r2SCAN+rVV10 gives the reaction N-H* + N-SiH2I* → (N)2SiH2* + HI (later ligand exchange; following N-H* + SiH2I2 → N-SiH2I* + HI; the grafted Si is bonded to one NH of the surface) on (0001) surface of β-Si3N4 covered by 6.0 NH2 and 6.0 NH per nm² (cell cross-section 1.50 nm² parallel to the surface) a d_Si-N (new bond, final state) of 1.76 Å.